formula  symmetry  system  functional  remark  result
reaction MoH2(Cp)* → MoH(Cp)* + H* on Si-terminated hexagonal MoSi2(10-11)  -  -  harmonic transition-state theory on RPBE//rev-vdW-DF2  -  base-10 logarithm of the forward reaction rate constant in s⁻¹ at 200 °C 10.7; base-10 logarithm of the forward reaction rate constant in s⁻¹ at 300 °C 11.2; base-10 logarithm of the forward reaction rate constant in s⁻¹ at 400 °C 11.5; log10 of the reverse rate constant in s⁻¹ at 300 °C, per site at unit coverages 9.3
amorphous In-Ga-Zn oxide (In:Ga:Zn = 4:1:1)  -  O atom (bonded to 3 In and 1 Zn; 2.65 Å from the defect) at interstitial H (charge -1; as H on metal; nearest metals In at 1.8 Å, Zn at 2.1 Å, In at 2.6 Å, Zn at 2.8 Å and In at 3.0 Å)  r²SCAN  not checked against measurements; a learned potential made the glass; usually not the lowest form at this charge; without the cell's charged background, about 0.2 eV higher per unit of positive charge; with the core hole its sign may differ  initial-state O 1s core-level shift (CLS) from the mean O binding energy in the defect-free film 0.55 eV; initial-state contribution to the O 1s binding energy shift, referenced to the same atom with no defect present -0.36 eV
α-cristobalite SiO₂(101) with a surface NH₂ density of 4.9 nm⁻²  -  band of the antisymmetric N-H stretch of NH2 bonded to Hf and Si (one mode per cell) at the reacting site after the step N-H* + HfCl4 → N-HfCl3* + HCl, cell area 1.6 nm²  r2SCAN+rVV10  such values missed their lab check in r2SCAN+rVV10; one of several forms of this termination; the product may have lower forms  vibrational frequency in the harmonic approximation 3478 cm-1; Morse-corrected vibrational frequency 3322 cm-1; ω_harm (D in place of H) 2553 cm-1
low-density amorphous InGaZnO₄ (4.75 g/cm³)  -  Ga atom (bonded to 4 O; 2.05 Å from the defect) at an O vacancy (charge 0; the missing O was bonded to 2 Ga and 1 Zn; nearest metals Ga at 2.1 Å, Ga at 2.4 Å, Zn at 2.6 Å, In at 3.6 Å and In at 3.6 Å)  LAK on r2SCAN geometries  such values missed their lab check; a learned potential made the glass  C_Q(⁷¹Ga) -16.5 MHz
C  Fd-3m  in biaxial tension in (100), equal strains in the plane, free along its normal  r²SCAN  -  dilatation (V − V_0)/V_0 at ε_biaxial = 0.8% 1.4 %; dilatation (V − V_0)/V_0 at ε_biaxial = 2% 3.6 %; dilatation (V − V_0)/V_0 at ε_biaxial = 4% 7.3 %; dilatation (V − V_0)/V_0 at ε_biaxial = 6% 11.0 %; dilatation (V − V_0)/V_0 at ε_biaxial = 8% 14.8 %; dilatation (V − V_0)/V_0 at ε_biaxial = 10% 18.6 %
In-Zn-O in the amorphous phase (In:Zn at. ratio 1:5)  -  O atom (bonded to 4 Zn at 1.89 to 2.28 Å), defect-free, melt-quenched sample 2  r²SCAN  such values missed their lab check; a learned potential made the glass  C_Q(¹⁷O) -2.71 MHz; electric-field-gradient (EFG) asymmetry η 0.40
fragmentation of surface-bound [Al(N(CH₃)₂)2(acac)] into Al(N(CH₃)₂)2 and acac adsorbates on the aluminum/iridium-terminated (110) facet of IrAl  -  acac: acetylacetonate  optB88-vdW//rev-vdW-DF2  this method puts whole depositions too far uphill  ΔE_r (each adsorbed species calculated separately) 0.21 eV
the reaction Co(tmeda)Cl2(g) + 3 Si2Cl6(g) → CoSi(s) + tmeda(g) + 5 SiCl4(g)  -  tmeda: tetramethylethylenediamine  ωB97M-V with measured sublimation enthalpies and rev-vdW-DF2's formation energy of the solid  this method missed its lab check  reaction enthalpy ΔH at T = 298 K -2.02 eV
amorphous mixed oxide of indium, gallium and zinc in the atomic proportions 3:1:2  -  In atom (with a share of the trapped electrons; neighbours O at 2.06, 2.15 and 2.16 Å; nearest metal In at 2.87 Å; 1.28 Å from the defect) at an O vacancy holding one H (charge -1; as H on metal; the missing O was bonded to 2 In and 2 Zn; nearest metals In at 1.3 Å, In at 1.7 Å, In at 2.8 Å, Zn at 3.8 Å and Ga at 3.8 Å)  r2SCAN ΔSCF  not checked against measurements; a learned potential made the glass; metals trap two of the electrons, and in HSE06 such forms are almost never as stable as charge +1; without the cell's charged background, about 0.2 eV higher per unit of positive charge  In 3d XPS binding energy shift vs. the mean over In atoms in the defect-free film -0.51 eV
P21/c monoclinic ZrO₂ with cation-site Al (3.12%) and anion-site F (1.56%)  -  σ = 0, single SQS configuration, Zr₃₁AlO₆₃F  LDA  not checked against measurements  energy above the polar orthorhombic phase (Pca2_1) -38.0 meV per formula unit
the gas-phase dissociative ionization e⁻ + Nb(NtBu)Br3 → NbBr3⁺ + NtBu + 2 e⁻  -  -  ωB97M-V//ωB97X-D3(BJ)  not checked against measurements  thermochemical threshold at 0 K 13.38 eV
the reaction SiBr2N(CH3)2* → N(CH3)2* + SiBr2* on Si-terminated Mo3Si(110)  -  -  harmonic transition-state theory on r2SCAN+rVV10//rev-vdW-DF2  the same calculation in rev-vdW-DF2 missed its lab check on barriers  base-10 logarithm of the forward reaction rate constant in s⁻¹ at 200 °C 7.0; base-10 logarithm of the forward reaction rate constant in s⁻¹ at 300 °C 8.2; base-10 logarithm of the forward reaction rate constant in s⁻¹ at 400 °C 9.0; log10 of the reverse rate constant in s⁻¹ at 300 °C, per site at unit coverages 10.4
unsupported 6-cation-layer (100) slab cleaved from ferroelectric o-ZrO₂ (Pca21)  -  polar axis along c, each face with 2 extra O in peroxide form per 26 Å² surface cell  r2SCAN+rVV10  not checked against measurements  mean bond length of peroxide O bound to 2 cations (at the surface) 2.14 Å; mean Bader charge of peroxide O bound to 2 cations (at the surface) -0.69 e
B substituting for one Si atom at a depth of 1.9 Å in Si-terminated TaSi₂(101̄2)  -  structural relaxation displaces boron from the site  BEEF-vdW on rescaled rev-vdW-DF2 geometries  the same calculation in rev-vdW-DF2 missed its lab check on pure metals  ΔE_sub (B from BH₃(g) − 3/2 H₂(g), Si to Si(s)) 0.50 eV; seg. energy (ref. like site at depth 4.2 Å, negative favors this site) -0.11 eV
amorphous mixed oxide of indium, gallium and zinc in the atomic proportions 3:1:1  -  O atom (neighbours Ga at 1.92 Å (which has 3 O), Zn at 1.95 Å (4 O), In at 2.06 Å (4 O), In at 2.31 Å (5 O); 2.47 Å from the defect) at an O vacancy (charge +1; the missing O was bonded to 2 In, 1 Ga and 1 Zn; nearest metals Ga at 1.6 Å, In at 2.2 Å, In at 2.3 Å, Zn at 2.6 Å and Ga at 3.2 Å)  r²SCAN  a learned potential made the glass; the structure isn't a minimum in HSE06; it may ionize in a larger cell; this form is never the stable one in HSE06  s-orbital spin population in the atom's PAW sphere 0.008 electrons; l = 1 projected spin population in the atom's PAW augmentation sphere 0.059 electrons
amorphous HfO2 with 6.7 OH per nm²  -  TiCl4 adsorbed, 1.19 nm² cell, gas at 10 Pa  transition-state theory on ωB97M-V//r2SCAN+rVV10  not checked against measurements; includes a surface proton's move; one patch of a glass that a learned potential made; the adsorbed molecule has a nearly broken bond  log₁₀ of the equilibrium fractional surface coverage of the undissociated molecule at 250 °C, reactions excluded 0.0
formation of [NbO(H₃SiO₄)(OH)₃(H₂O)]⁻ and H₂O from [NbO(OH)₄(H₂O)]⁻ and H₄SiO₄ in aqueous media  -  ligand, in any protonation state: silicate  ωB97M-V/C-PCM//B3LYP-D4 with no outer waters  not checked against measurements, and ωB97M-V/SMD's mean absolute error on binding constants is 8.1 log units  log_10 K (25 °C) 5.3
amorphous TiO2 with 4.1 OH per nm², carrying the product of O-H* + MoF6 → O-MoF5* + HF (with that O pulled off the surface in the product's settled form)  -  reaction MoOF5* + H2 → MoHOF4* + HF, surface cell area 1.46 nm², p = 10 Pa  transition-state theory on optB88-vdW//r2SCAN+rVV10  not checked against measurements; one patch of a glass that a learned potential made; the adsorbed and transition states count from slightly different forms of the surface; the precursor's own reaction is doubtful; the reference surface relaxed to a lower form; the surface rearranged as it relaxed  log10(net TOF / s⁻¹) at 150 °C, without competing reactions -16.1; log10(net TOF / s⁻¹) at 250 °C, without competing reactions -12.5; log10(net TOF / s⁻¹) at 350 °C, without competing reactions -10.1; log10(net TOF / s⁻¹) at 450 °C, without competing reactions -8.3
clean, flat (100) facet of CsCl-structured RuAl with Al termination  -  primitive 2D unit cell of the surface  LAK + Boltzmann transport  the same calculation in r2SCAN missed its lab check on pure metals  drift-momentum loss fraction 1 − p on electron scattering (specular = 0) 0.016; dρ/d(1/t) per surface in the thick-film limit 0.13 μΩ cm nm; diffuse fraction (1 − p) for the unrelaxed atomic positions, 0 for mirror-like reflection 0.066; thickness-normalised excess resistivity Δρ·d for one surface of a thick film, 100% diffuse scattering 8.22 μΩ cm nm
Ta-substituted orthorhombic Pca2_1 ZrO₂ (Ta on 12.5% of cation sites) compensated by vacancies on 3.12% of cation sites  -  zero stress, one Zr₂₇Ta₄O₆₄ SQS supercell, coherent switching, oxygen moving across the cation planes, Pbcm pathway  LDA  the same calculation in r2SCAN+rVV10 missed its lab check; real films switch at far lower fields  intrinsic switching field from the maximum slope of the energy path, forward 16.2 MV/cm; intrinsic coercive field from max. dE/dP along the path, backward switching 16.8 MV/cm
4H-SiC (P63mc) with B on 1.56% of the Si sites (7.6×10²⁰ cm⁻³)  -  periodic array of neutral dopants, site beside 4 C (hexagonal), at the undoped r2SCAN lattice, site symmetry 3m, no spin-orbit coupling  TASK on r2SCAN geometries  the same calculation in HSE06 missed its lab check; another form is close in energy, and other methods may prefer it  calculated energy gap change of the dopant-free host with an equal number of holes in a homogeneous neutralizing background 0.020 eV; optical effective mass of the undoped host with the same number of holes in a jellium background 1.05 m0; unscreened ħω_p (undoped host, same hole concentration in jellium) 0.998 eV
ruthenium metal  P6₃/mmc, no. 194  freestanding 1.76-nm-thick (112̄0)-oriented thin film, 13 monolayers  PBEsol on rescaled r2SCAN geometries  not checked against measurements  E − E_bulk per atom at 0 K 0.368 eV/atom; surface excess energy based on nominal area at 0 K 3.87 J m⁻²
Si–N bond cleavage in the silicon oxynitride cluster model Si(OSiH₃)₃-NHSiH₃ by F⁻ in aqueous solution  -  with 3 extra explicit water molecules and 1 M etchant, via an associative route  LC-ωPBE-D3(BJ)/SMD//B3LYP-D4  this method missed its lab check; the change with temperature is unreliable; ωB97M-V's Si-N barriers are far below those from measured etch rates  log10 of the reaction rate per bond in 1/s from the Eyring equation at 80 °C with 1 M etchant -1.2
bare Cu(111) slab  -  reaction C6H6N* + H2 → aniline + H* at a full inhibitor layer of aniline (bound by aniline → C6H6N* + ½ H2; 5.4 per nm²), 1.48 nm² supercell  RPBE//r2SCAN+rVV10  r2SCAN+rVV10 missed its lab check on layers' densities and losses  E(adsorbed products) − E(separated reactants) -0.38 eV; reaction energy including product desorption, relative to the separated reactants -2.15 eV; annealed-surface reaction energy, separated reactants to separated products -2.49 eV; byproduct desorption energy, E_des -1.77 eV